First-principles data

- GaAlP2 (space group I-42d), (110) surface, 5.8 Å film: PBE ionization energy 5.57 eV